| crystal | system | functional | remark | NQCC C_Q for ¹⁷O [MHz] | asymmetry η_Q of the quadrupole coupling tensor |
|---|---|---|---|---|---|
| amorphous InGaZnO4 (cooled at 3 K/ps) | O atom (bonded to 1 In and 2 Ga; 2.65 Å from the defect) at an O vacancy holding two H (charge +2; as one H on metal and a hydroxyl; the missing O was bonded to 2 In and 1 Zn; nearest metals In at 2.1 Å, Zn at 2.1 Å, In at 2.2 Å, Ga at 2.9 Å and Zn at 3.4 Å) | DFT-r2SCAN | such values missed their lab check; a learned potential made the glass | 4.45 | 0.50 |